Calculated properties

When ZnCu2Al2Te6 in P1 is calculated with LDA (remark: doubtful: it includes the strain energy of another functional's geometry), the energy of mixing from Zn3Al2Te6 and Cu3Al2Te6 in the R3 structure is 9.051 meV/atom.